Calculated properties

Q: What does r²SCAN on HSE06 geometries give for the complex formed by N replacing O and Al replacing Si (NO–AlSi) in zircon-type ZrSiO<sub>4</sub> (charge +3, spin 1/2, about C1 symmetry, nucleus: N with 1 O at 1.16 Å, part of the defect and with the most spin) (remark: in a test radical the isotropic part was over 25% off the all-electron value)?
A: The isotropic ¹⁴N hfcc is 34.8 MHz and the ¹⁴N anisotropic hyperfine constant b (A∥ = a + 2b) is 42.4 MHz.

Q: What does DD-PBE0 on HSE06 geometries give for the complex formed by N replacing O and Li replacing Mg (NO–LiMg) in periclase (MgO) (charge 0, spin 1, about C2v symmetry, nucleus: N with 5 Mg at 2.19 to 2.25 Å and 1 Li at 2.28 Å, part of the defect and with the most spin)?
A: The isotropic ¹⁴N hfcc is 12.0 MHz, the ¹⁴N anisotropic hyperfine constant b (A∥ = a + 2b) is -19.8 MHz, the ¹⁴N nuclear quadrupole coupling constant is -7.63 MHz and the integrated spin magnetization in the atom's Voronoi volume is 1.624 electrons.